Computed values

With r2SCAN, we obtain for Sr2SnO2S2 [C2/m] an electron Frohlich coupling of 1.82, an electron polaron binding of 74 meV, an electron polaron mass of 0.55 m_e, a hole Frohlich coupling of 3.89, a hole polaron binding of 162 meV and a mean longitudinal polar phonon of 40 meV.